{"formula": "CdP2O4F4", "sg": "P2/c", "xc": "r2SCAN+rVV10", "magnetic moment [μB/atom]": 0.0}
{"formula": "alpha-Ga2O3 (0001)", "case": "on: cation", "xc": "r2SCAN meta-GGA", "adsorption energy of NH3 on a metal or metalloid ion [eV]": -1.39}
{"formula": "magnesium tantalum oxide Mg4Ta2O9", "sg": "P1, triclinic", "xc": "r2SCAN meta-GGA", "formation energy [eV/atom]": -3.1}
{"formula": "UO2(SeO3)", "sg": "C2/c, monoclinic", "xc": "r2SCAN+D4", "formation energy [eV/atom]": -2.2, "measured": "UO2(SeO3) (α): formation enthalpy = -2.2536 eV/atom (298.15 K, solution calorimetry)"}
{"formula": "zirconium tin oxide ZrSn2O4", "sg": "P21/c, monoclinic", "xc": "HSE06 hybrid DFT", "calculated band gap [eV]": 2.8}
{"formula": "Li3Rh4AgCd4Sn4", "sg": "P-42m, tetragonal", "xc": "r2SCAN+rVV10", "volume [Å³/atom]": 17}
{"formula": "strontium bismuth vanadium oxide Sr2BiVO6", "sg": "Cmc21, orthorhombic", "xc": "r2SCAN meta-GGA", "formation energy [eV/atom]": -2.7}
{"formula": "indium sulfide InS", "sg": "Pnnm, orthorhombic", "xc": "r2SCAN meta-GGA", "formation energy [eV/atom]": -0.7, "measured": "formation enthalpy = -138.1 kJ/mol (298.15 K)"}
{"formula": "copper niobium oxide Cu3Nb7O19", "sg": "P21, monoclinic", "xc": "r2SCAN+U", "bulk modulus [GPa]": 162}
{"formula": "barium silver carbide Ba2Ag3C8", "sg": "R-3m, rhombohedral", "xc": "r2SCAN+rVV10", "formation energy [eV/atom]": -0.1}
{"formula": "Mg3Zn3Te3Se2S", "sg": "P3m1, trigonal", "xc": "HSE06 hybrid DFT", "calculated band gap [eV]": 2.1}
{"formula": "Ce3Si6N11", "sg": "P4bm", "xc": "HSE06 hybrid DFT", "calculated band gap [eV]": 3.5}
{"formula": "yttrium scandium aluminum oxide Y2ScAlO6", "sg": "Cmc21, orthorhombic", "xc": "r2SCAN+rVV10", "density [g/cm³]": 4.69, "energy above competing phases [meV/atom]": 70, "cohesive energy [eV/atom]": 7.12}
{"formula": "CsAgPt3Se4", "sg": "P6/mmm", "case": "(0001) surface", "xc": "r2SCAN+rVV10", "surface energy [J/m2]": 0.2}
{"formula": "Ag3Au(SO4)Te", "sg": "P213, cubic", "xc": "r2SCAN meta-GGA", "calculated least direct gap [eV]": 0.66}
{"formula": "tungsten molybdenum nickel phosphide WMoNi2P4", "sg": "P-6m2, hexagonal", "xc": "r2SCAN meta-GGA", "density [g/cm³]": 8.05, "energy above competing phases [meV/atom]": 104, "cohesive energy [eV/atom]": 5.02, "states at Fermi level [per eV per atom]": 0.10}